Simulation summary

PBEsol gives β-dimolybdenum nitride ((001) biaxial strain, ε∥ = -1.5%, ε⊥ = 0) a D(E) averaged from about 0.2 eV below to about 0.2 eV above EF of 0.652 states/eV per atom and an average in-plane stress (σxx + σyy)/2 (tensile > 0) of -13.04 GPa.